Calculated properties

With HSE06, we obtain for the (001) facet of Zr₂CoGe in P2₁/m (13.7 Å thin film) a density of states N(E) averaged over approximately EF ± 0.2 eV of 0.571 states/eV per atom.

Calculations on the (110) surface of La2ZnIn in P4/mmm (13.3 Å film) with GGA-PBEsol yield a density of states N(E) averaged over approximately EF ± 0.2 eV of 1.041 states/eV per atom.

Calculations on the (010) facet of Hf₂TiCrC₄ in C2/m (6.3 Å thin film) with HSE06 yield a density of states N(E) averaged over approximately EF ± 0.2 eV of 0.187 states/eV per atom, a spin polarisation near the Fermi level of -4.73 % and a largest local magnetic moment (spin contribution) of 1.525 μB.

With HISS, we obtain for the (110) facet of TaCu₂Al in P4mm (9.9 Å thin film) a density of states N(E) averaged over approximately EF ± 0.2 eV of 0.418 states/eV per atom.

With GGA-PBEsol, we obtain for the (100) facet of Ti₆Ni₂N in C2/m (15.1 Å thin film) a density of states N(E) averaged over approximately EF ± 0.2 eV of 1.120 states/eV per atom.

With r²SCAN+rVV10+SOC, we obtain for the (010) facet of Ti₃Ru in Cmcm (17.7 Å thin film) a density of states N(E) averaged over approximately EF ± 0.2 eV of 0.913 states/eV per atom.

With vdW-DF2, we obtain for the (010) surface of Y6Au5Sn in Cmmm (22.8 Å film) a density of states N(E) averaged over approximately EF ± 0.2 eV of 0.735 states/eV per atom.

Calculations on the (10-10) surface of CaCu2Si in R-3m (7.1 Å film) with r²SCAN yield a density of states N(E) averaged over approximately EF ± 0.2 eV of 0.263 states/eV per atom.

With HSE06, we obtain for the (010) facet of Y₆Bi₃TeSe₂ in C2/m (6.4 Å thin film) a density of states N(E) averaged over approximately EF ± 0.2 eV of 0.315 states/eV per atom.

Calculations on the (010) surface of ZrCoSi in Pnma (7.6 Å film) with HSE06 yield a density of states N(E) averaged over approximately EF ± 0.2 eV of 0.509 states/eV per atom.

With r²SCAN, we obtain for the (100) facet of CoNi₂Al₄ in C2/m (13.1 Å thin film) a density of states N(E) averaged over approximately EF ± 0.2 eV of 0.351 states/eV per atom.

Calculations on the (112̄0) facet of Zr₂NbCN₂ in P3̄m1 (9.6 Å thin film) with r²SCAN+SOC yield a density of states N(E) averaged over approximately EF ± 0.2 eV of 0.320 states/eV per atom.